C2/m Pt3Si(10-1) on R-3m RbLaO2(10-14)
functional: r²SCAN+rVV10 with HSE06 band edges
remark: this method failed a lab check: a barrier's change between two metals on one substrate
electron barrier: 2.19 eV
hole barrier: 2.55 eV

R-3m CuRhO2(01-12) on P42/mnm TiO2(100)
functional: r²SCAN+rVV10 with HSE06 band edges
valence offset (film less substrate): 1.61 eV
conduction offset (film less substrate): 0.528 eV

WP₂(010) (Cmc2₁) covered by MoP₂(010) (Cmc2₁)
functional: r²SCAN+rVV10
work of separation: 3.50 J/m²
shortest distance across: 2.50 Å
contact potential: -0.121 eV

LaCuOSe(100) (P4/nmm)/WSe₂(0001) (P6₃/mmc) interface
functional: r²SCAN+rVV10 with HSE06 band edges
valence offset (film less substrate): 0.606 eV
conduction offset (film less substrate): 1.81 eV

InP(110) (F4̄3m) covered by RbLaSe₂(101̄1) (R3̄m)
functional: r²SCAN+rVV10
work of separation: 0.451 J/m²
shortest distance across: 2.63 Å
interface dipole: -1.58 eV

Ca₂Si(001) (Pnma)/KF(100) (Fm3̄m) interface
functional: r²SCAN+rVV10 with HSE06 band edges
valence offset (film less substrate): 7.64 eV
conduction offset (film less substrate): -0.0791 eV

BeO(112̄0) (P6₃mc) covered by CdSe(110) (F4̄3m)
functional: r²SCAN+rVV10
work of separation: 0.211 J/m²
shortest distance across: 2.77 Å
interface dipole: 0.0382 eV

Co₃Fe₂Mn (P4/mmm)
functional: r2SCAN meta-GGA
strain at the best match to InP(001) that keeps its symmetry: 3.9 %
smallest cell that fits InP(001) within 2%: 140 Å²
strain at the best simple match to InP(001) that keeps its symmetry: 3.9 %
strain at the best simple match to InP(001): 3.9 %

F-43m AlP(110) on Fd-3m Ca2Nb2O7(110)
functional: r²SCAN+rVV10 with HSE06 band edges
valence offset (film less substrate): 1.60 eV
conduction offset (film less substrate): 0.934 eV

FeGaMn (Pnma), (103) facet
functional: r2SCAN meta-GGA
surface energy: 1.66 J/m2

PbBi₂Te₄/Bi₂Se₃ heterobilayer
functional: r²SCAN+rVV10
binding energy: 13.9 meV/Å²
spacing: 3.46 Å
interface dipole: -0.0726 eV

Li₂S(110) (Fm3̄m) covered by MoO₂(101) (P4₂/mnm), coincidence cell 2
functional: r²SCAN+rVV10 with HSE06 band edges
remark: this method failed a lab check: a barrier's change between two metals on one substrate
electron barrier: 2.12 eV
hole barrier: 2.21 eV

K/GaP(001) Schottky contact
functional: r2SCAN meta-GGA
interface energy: 0.0165 J/m²

N₂ScTi₂ (Immm)
functional: r2SCAN meta-GGA
mass that the first step takes up as Cu: 87.9 %

junction between GaN and AlN, strained to Al₀.₆₂₅Ga₀.₃₇₅N (0001)
functional: HSE06 with spin–orbit coupling
electron barrier from the first layer into the second: 1.40 eV
calculated first layer's gap: 3.29 eV
calculated second layer's gap: 5.43 eV
measured: the interface of AlN with GaN: conduction band offset 1.45 eV (in size, (0001) face, AlN on GaN(0001), photoemission)

Cu₂SiSe₃(010) (Cc)/Na₃PaF₈(110) (I4/mmm) interface
functional: r²SCAN+rVV10 with HSE06 band edges
valence offset (film less substrate): 5.07 eV
conduction offset (film less substrate): 0.178 eV

RbErO₂(0001) (R3̄m)/BaTiO₃(100) (P4mm) interface, coincidence cell 2
functional: r²SCAN+rVV10 with HSE06 band edges
remark: 4f levels left out
valence offset (film less substrate): 2.56 eV
conduction offset (film less substrate): 4.36 eV

P63mc ZnO(10-10) on R-3c Al2O3(01-12)
functional: r²SCAN+rVV10
work of separation: 1.39 J/m²
shortest distance across: 1.86 Å
interface dipole: 0.360 eV

CoB(001) (Pnma) covered by Ti₃AlC(100) (Pm3̄m), coincidence cell 4
functional: r²SCAN+rVV10
work of separation: 4.50 J/m²
shortest distance across: 1.72 Å
contact potential: -0.523 eV

BeSe(100) (F4̄3m)/Cu₂ZnSnS₄(100) (I4̄) interface, coincidence cell 2
functional: r²SCAN+rVV10 with HSE06 band edges
valence offset (film less substrate): -0.616 eV
conduction offset (film less substrate): 1.39 eV

CaFI/WSTe heterobilayer
functional: r²SCAN+rVV10 with HSE06 band edges
electron barrier from the lower sheet into the upper: 1.15 eV

junction between AlSb₀.₉₃₇₅As₀.₀₆₂₅ and Al₀.₂₅In₀.₇₅As, strained to AlSb (110)
functional: HSE06 with spin–orbit coupling
electron barrier from the first layer into the second: -1.34 eV
hole barrier from the first layer into the second: 0.193 eV
calculated first layer's gap: 1.52 eV
calculated second layer's gap: 0.377 eV

PbTe(100) (Fm3̄m) covered by AuSn(101̄1) (P6₃/mmc)
functional: r²SCAN+rVV10
shortest distance across: 2.72 Å
interface dipole: 0.547 eV

Mo₂C(101)/Sn(100) interface
functional: r²SCAN+rVV10
work of separation: 2.42 J/m²
work of adhesion (at most twice the metal's surface energy): 1.19 J/m²
contact angle: 0 degrees
spacing: 1.87 Å